Calculated properties

* wurtzite GaN (space group P63mc, hexagonal), Mg-Mn pair (Mg_Ga–Mn_Ga), charge +1, spin 1, about Cs symmetry, nucleus: Ga with 4 N at 1.89 to 2.06 Å, 3.24 Å from the atom with the most spin, mean of 2 alike: PBEsol on HSE06 geometries (remark: the isotropic part lacks core polarization) isotropic ⁶⁹Ga hyperfine coupling a 24.4 MHz, axial ⁶⁹Ga hyperfine coupling b (A∥ = a + 2b) 2.17 MHz